| Formula | Symmetry | System | Method | Remark | Result |
|---|---|---|---|---|---|
| ZnSnO3 | R3c | +3% biaxial strain in the (0001) plane | PBE | doubtful | hole mass (harmonic mean over directions) 2.824 m_e |
| SrCaZr2O6 | Fm-3m | - | PBE | doubtful | hole mass (harmonic mean over directions) 1.295 m_e |
| HfZrTi2O8 | Pmmm | +2% biaxial strain in the (001) plane, other dimensions held | r²SCAN | - | hole mass (harmonic mean over directions) 2.299 m_e; energy relative to the unstrained cell 17.10 meV/atom; mean in-plane stress, positive in tension 11.23 GPa |
| BiScAl2O6 | I-42m | at 4 GPa | PBEsol | - | hole mass (harmonic mean over directions) 0.923 m_e |
| Ga6SeS5 | Cm | - | PBE+D3(BJ) | - | hole mass (harmonic mean over directions) 0.349 m_e |
| Ge2C3 | R-3m | - | r²SCAN | - | hole mass (harmonic mean over directions) 0.269 m_e |
| KTl2AsO4 | I-42m | - | PBEsol | - | hole mass (harmonic mean over directions) 0.400 m_e |
| Ba2PbSn3O9 | P4/mmm | at 2.5 GPa | r²SCAN | doubtful | hole mass (harmonic mean over directions) 1.571 m_e |